Q: What does transition-state theory on r²SCAN+rVV10 (no better than guessing on published processes) give for the initial uptake of MoO2Cl2 after the inhibitor 3-hexyne (100 Pa; a layer with a one-molecule gap in each cell wherever it stays) on clean Mo(110) surface versus an a-TiO2 surface with 4.1 OH groups per nm² (precursor at 10 Pa) (remark: this method missed its lab check on sticking probabilities; first steps on ideal surfaces, not a film's selectivity; one patch of a glass that a learned potential made; this approach missed its lab check on selectivity; uptake on Mo(110) may be too high; uptake on TiO2 is rough)?
A: The orders of magnitude by which uptake on Mo(110) is faster than on TiO2 at 250 °C is 0.0, the orders of magnitude by which uptake on Mo(110) is faster than on TiO2 at 400 °C is 0.0 and the orders of magnitude by which uptake on Mo(110) is faster than on TiO2 at 550 °C is 0.1.